{"formula": "S2Se2VW", "sg": "#156", "case": "-1% biaxial strain in the (0001) plane", "xc": "SCAN", "magnetic moment per atom [Bohr magnetons per atom]": 0.2}